DFT results

[DFT-HSE06] Be5O24Si6Zn7 (P1): volume = 10.8 Å³ per atom
[DFT-r2SCAN] Ba4Mn3O10(001) slab (Cmce): surface energy = 0.88 J/m²